Calculated properties

compound	case	functional	shortest Zn-Zn distance within the cluster [Å]	shortest distance to a surface S atom [Å]	net Bader charge on the cluster [e]	net Hirshfeld spin moment on the cluster [μB]	adhesion energy against the free cluster frozen in this shape (positive if bound) [eV]
cluster of 2 Zn atoms on a MoS2 monolayer	lowest in energy among the flat-lying isomers	r2SCAN+rVV10	2.69	3.00	0.28	0.0	0.58